formula  case  functional  remark  shortest bond length W-W [Å]  longest bond length W-W [Å]  bond length W-N (to the adsorbate) [Å]  bond length W-C (to the adsorbate) [Å]  bond length W-Si (to the adsorbate) [Å]
clean W(110) surface  surface W atom (bonded to 10 W, and to N, C and Si of the adsorbate; 0.1 Å above the adsorbate-free surface's top heavy atom) beside reacted SiH(NMe2)3 (split into C6H18N3Si (on W) and H (on W)), 0.88 nm⁻² coverage  r²SCAN+rVV10  other products may be lower  2.74  3.18  2.20  2.37  2.69